{"compound": "third transition state in the aqueous cleavage of the Si-O bond of Si(OH)2F-OH by water (helped by H3PO4)", "system": "3 further explicit waters, etchant at 1 mol/L, associative path; at this point: H transfer", "method": "ωB97M-V/SMD//B3LYP-D4", "Si-O Wiberg bond order (bond to the leaving group)": 0.49, "intrinsic atomic orbital charge on the central Si [e]": 1.92, "intrinsic atomic orbital charge on the leaving O [e]": -0.80}
{"compound": "intermediate in the aqueous cleavage of the Si-O bond of Si(OH)3-OGa(OH)2(H2O) (a cluster model of a silicate of Ga) by H3PO4", "system": "3 further explicit waters, etchant at 1 mol/L, associative path; at this point: adduct", "method": "ωB97M-V/SMD//B3LYP-D4", "Si-O Wiberg bond order (bond to the leaving group)": 0.43}
{"compound": "third transition state in the aqueous cleavage of the Si-O bond of SiF-O at a corner of the prism Si6O9, on the edge between its two triangles, whose other corners bear H (a cluster model of SiO2) by HF2⁻", "system": "3 further explicit waters, etchant at 1 mol/L, associative path; at this point: H transfer", "method": "ωB97M-V/SMD//B3LYP-D4", "Si-O Wiberg bond order (bond to the leaving group)": 0.39, "intrinsic atomic orbital charge on the central Si [e]": 1.92, "intrinsic atomic orbital charge on the leaving O [e]": -0.91}
{"compound": "second transition state in the aqueous cleavage of the Si-O bond of Si(NH2)(OH)2-OSiH3 (a cluster model of silicon oxynitride) by HF2⁻ with NH4⁺", "system": "3 further explicit waters, etchant at 1 mol/L, its parts already together, associative path; at this point: Si-F forms", "method": "ωB97M-V/SMD//B3LYP-D4", "Si-O Wiberg bond order (bond to the leaving group)": 0.63, "intrinsic atomic orbital charge on the central Si [e]": 1.88, "intrinsic atomic orbital charge on the leaving O [e]": -1.03, "Si-F Wiberg bond order (forming bond)": 0.13}